Simulation summary

Crystal, Space group, Case, Functional, Remark, Calculated band gap E_g [eV]
orthorhombic ordered Mg0.75Zn0.25O, "Pmmm, no. 47", -3% uniaxial strain along [010], r2SCAN meta-GGA, -, 3.7
rhombohedral Pt1 S6 Sn1 Ti1, "R3, no. 146", -2.4% biaxial strain in the (0001) plane, HSE06+D3(BJ), -, 1.6
tetragonal Cr2 Ge1 Si1 Y1, "I4mm, no. 107", -, rMS-RPBEl, not the ground state, 0.0
Sr2Ag2HfSe5, C2/m, -, WC, doubtful: the gap is so narrow that the bands may be crossed or inverted, 0.1